- rhombohedral Sr₂Pt₆BSb in R-3m, gallium incorporated on the boron sublattice (Ga_B), 1 in 4: PBEsol density of states within about 0.4 eV of the Fermi energy 0.433 states/eV per atom
- monoclinic Na₆CdGe₂ in C2/m, antimony incorporated on the cadmium sublattice (Sb_Cd), 1 in 4: HSE06 density of states within about 0.4 eV of the Fermi energy 0.222 states/eV per atom
- ScPdGa4 in P21/m: r2SCAN+SOC density of states within about 0.4 eV of the Fermi energy 0.271 states/eV per atom
- Sc4Ir3Ag in P4/mmm: r2SCAN (remark: doubtful) density of states within about 0.4 eV of the Fermi energy 0.406 states/eV per atom
- CoNiCuAl3 in P4mm: r2SCAN+rVV10 density of states within about 0.4 eV of the Fermi energy 0.297 states/eV per atom, spin polarisation in the vicinity of the Fermi level 9.62 %, largest atomic spin magnetic moment 0.678 μB
- tetragonal CaZrIr₄Si₄ in P4/mmm, platinum incorporated on the iridium sublattice (Pt_Ir), 1 in 12: r2SCAN+SOC density of states within about 0.4 eV of the Fermi energy 0.287 states/eV per atom
- orthorhombic Fe₆B₂Ge in Immm, carbon incorporated on the boron sublattice (C_B) (next to 1 B and 8 Fe), 1 in 8: PBEsol density of states within about 0.4 eV of the Fermi energy 0.956 states/eV per atom, spin polarisation in the vicinity of the Fermi level -24.55 %, net spin magnetization integrated over the cell 38.12 μB, largest atomic spin magnetic moment 1.955 μB
- tetragonal FeCo₂Ga in P4/mmm, neutral gallium monovacancy (V_Ga), 32-atom cell: PBEsol density of states within about 0.4 eV of the Fermi energy 0.734 states/eV per atom, spin polarisation in the vicinity of the Fermi level -19.55 %, net spin magnetization integrated over the cell 37.97 μB, largest atomic spin magnetic moment 2.757 μB